- clean (10-10) facet of GaN, ordered monolayer of the carboxylic acid C12H24O2 (R-COOH → RCOO* + H*, R = undecyl, H* on a surface anion), packing density 4.06 molecules/nm², 2 per supercell: rev-vdW-DF2 gauche defect count of the molecular tails 0 per cell, number of adsorbate–surface bonds averaged over the molecules 1.5 per molecule, average O–Ga bond length (molecule–surface) 1.95 angstrom
- bare Ir(111), ordered monolayer of the carboxylic acid C11H5F17O2 (R-COOH → RCOO* + ½ H2, R = 1H,1H,2H,2H-perfluorodecyl), 2.62 molecules per nm², 1 per cell: rev-vdW-DF2 gauche defect count of the molecular tails 0 per cell, number of adsorbate–surface bonds averaged over the molecules 2 per molecule, average O–Ir bond length (molecule–surface) 2.10 angstrom
- bare Co(0001) surface, ordered monolayer of the sulfonic acid C10H5F17O3S (R-SO3H → RSO3* + ½ H2, R = 1H,1H,2H,2H-perfluorodecyl), packing density 2.72 molecules/nm², 1 per supercell: rev-vdW-DF2 gauche defect count of the molecular tails 0 per cell, number of adsorbate–surface bonds averaged over the molecules 3 per molecule, average O–Co bond length (molecule–surface) 2.11 angstrom
- clean anatase TiO2(101) surface, ordered monolayer of the phosphonic acid C11H26NO3P (R-PO(OH)2 → RPO3H* + H*, R = 11-aminoundecyl, H* on a surface anion), packing density 5.17 molecules/nm², 2 per supercell: rev-vdW-DF2 (remark: protons moved, so the layer isn't quite the equation's product) gauche defect count of the molecular tails 0 per cell, number of adsorbate–surface bonds averaged over the molecules 1 per molecule, average O–Ti bond length (molecule–surface) 2.06 angstrom
- bare tetragonal SrTiO3(001), SrO-ended, ordered monolayer of the phosphonic acid C18H39O3P (R-PO(OH)2 → RPO3H* + H*, R = octadecyl, H* on a surface anion), packing density 2.2 molecules/nm², 2 per supercell: rev-vdW-DF2 (remark: protons moved, so the layer isn't quite the equation's product; includes a rearrangement of the surface) gauche defect count of the molecular tails 0 per cell, number of adsorbate–surface bonds averaged over the molecules 5 per molecule, average O–Sr bond length (molecule–surface) 2.61 angstrom
- clean alpha-Al2O3 (1-102), ordered monolayer of the carboxylic acid C19H38O2 (R-COOH → RCOO* + H*, R = octadecyl, H* on a surface anion), packing density 2.74 molecules/nm², 2 per supercell: rev-vdW-DF2 gauche defect count of the molecular tails 0 per cell, number of adsorbate–surface bonds averaged over the molecules 2 per molecule, average O–Al bond length (molecule–surface) 1.91 angstrom
- H/Ge(111) (1 ML, on-top sites), ordered monolayer of the alkene C10H20 (Ge-H* + R-CH=CH2 → Ge-CH2CH2R*, R = octyl), packing density 4.81 molecules/nm², 2 per supercell: rev-vdW-DF2 gauche defect count of the molecular tails 0 per cell, number of adsorbate–surface bonds averaged over the molecules 1 per molecule, average C–Ge bond length (molecule–surface) 2.01 angstrom
- bare Pt(111) surface, ordered monolayer of the thiol C11H25NS (R-SH → RS* + ½ H2, R = 11-aminoundecyl), packing density 4.28 molecules/nm², 2 per supercell: rev-vdW-DF2 gauche defect count of the molecular tails 0 per cell, number of adsorbate–surface bonds averaged over the molecules 2 per molecule, average S–Pt bond length (molecule–surface) 2.32 angstrom